First-principles data

a-Al2O3 with an OH site density of 7.2 sites/nm², tricarbonyl(trimethylenemethane)ruthenium adsorbed on a full inhibitor layer of aniline (bound by aniline + OH* → C6H6N* + H2O; 4.5 per nm²), surface cell area 1.11 nm²
functional: transition-state theory on HSE06-D3(BJ)//r2SCAN+rVV10
remark: not checked against measurements; one patch of a glass that a learned potential made; the slab has a lower form; with estimated vibrations
log10 k_des (k_des in s⁻¹) for desorption of the intact molecule at 150 °C: 12.9

amorphous indium gallium oxide with an atomic In:Ga ratio of 3:1, In atom (bonded to 6 O; to 5 O without the defect; 3.38 Å from the defect) at an O vacancy holding one H (charge +1; as H on metal; the missing O was bonded to 3 In and 1 Ga; nearest metals Ga at 1.7 Å, In at 2.2 Å, In at 2.5 Å, Ga at 3.3 Å and In at 3.4 Å)
functional: HSE06 on r2SCAN geometries
remark: such values missed their lab check, which had only other elements; a learned potential made the glass
¹¹⁵In quadrupole coupling C_Q (eQV_zz/h): -257 MHz

exchange reaction SiH2I2(g) + BH3(g) → SiH3I(g) + BH2I(g)
functional: PW6B95-D3(BJ)//ωB97X-D3(BJ)
remark: not checked against measurements
enthalpy of activation at 298 K (singlet pathway, from separated reactants): 22.8 kJ mol⁻¹

aqueous conversion of [Cu(CH3O3S)(H2O)3] (roughly tetrahedral, singlet, ligand bound by 1 sulfuryl O) to [Cu(CH3O3S)(H2O)] (linear, singlet, ligand bound by 1 sulfuryl O), balanced by liquid water; ligand, in any protonation state: methanesulfonate
functional: PBE0-D3(BJ)/SMD//B3LYP-D4 with no outer waters
remark: not checked against measurements
ΔG°(25 °C): -11.8 kJ mol⁻¹